Computed values

gaseous RhH(SiCl3)Cp by ωB97X-D3(BJ) => dipole moment 3.34 D
the reaction AlClF2* → AlClF* + F* on Al/Ru-terminated RuAl(110) by harmonic transition-state theory on optB88-vdW//rev-vdW-DF2 (remark: the same calculation in rev-vdW-DF2 missed its lab check on barriers) => log10 of the forward rate constant in s⁻¹ (200 °C) 7.7, log10 of the forward rate constant in s⁻¹ (300 °C) 8.7, log10 of the forward rate constant in s⁻¹ (400 °C) 9.4, log10 of the backward rate constant in s⁻¹ (300 °C, per site at unit coverages) 12.8, log10 of the reaction probability per collision from the gas (300 °C) 0.0
amorphous 5:1:3 indium-gallium-zinc oxide, Ga atom (bonded to 4 O; 2.65 Å from the defect) at an O vacancy holding one H (charge +1; as H on metal; the missing O was bonded to 2 In and 2 Zn; nearest metals Zn at 1.9 Å, Zn at 2.0 Å, In at 2.2 Å, In at 2.4 Å and Ga at 3.3 Å) by HSE06 on r2SCAN geometries (remark: such values missed their lab check; a learned potential made the glass) => quadrupole coupling C_Q of ⁷¹Ga 8.7 MHz
gallium interstitial in amorphous SiBCN with 8% hydrogen, charge: +1, configurational average over supercells by PBEsol on r2SCAN geometries (remark: not checked against measurements; the glass is a bond-switching model; the guest binds to a flaw of the glass in some cells) => barrier to migrate 10 Å from its lowest site 1.58 eV
interstitial O near the interface of amorphous Al2O3 on bixbyite In2O3(001), 0.0 Å into the amorphous Al2O3 from interface 2, bonded to 1 Al + 1 In + 1 O at charge +2, bonded to 4 In at charge -2 by DFT (r2SCAN) (remark: one site in one model; shallow levels aren't counted) => stable charge with the Fermi level at the VBM of bixbyite In2O3 2 e, stable charge with the Fermi level at the CBM of bixbyite In2O3 0.00 e
bare Cu(100), N atom (bonded to 2 H, and to 2 Cu of the surface) of intact adsorbed NH2, coverage 0.99 per nm² by PBEsol ΔSCF on r2SCAN+rVV10 geometries (remark: not checked against measurements) => core-level N 1s binding-energy shift (relative to N bonded to 3 H in gaseous NH3, after adding the adsorbate-free surface's work function) -3.16 eV
TiC (Fm-3m), Hf migration by the vacancy mechanism, on Ti's site, paired with a vacancy of Ti by DFT (r2SCAN) (remark: not checked against measurements) => solute-vacancy binding energy (positive if they attract) 0.11 eV
Sn-doped (11-24)[1-100] symmetric tilt GB in hcp Ru, one solute per 0.65 nm² of boundary area by DFT (PBEsol) (remark: the same calculation in r2SCAN missed its lab check) => segregation energy from a substitutional site in bulk Ru (negative if bound) (most stable site) -1.18 eV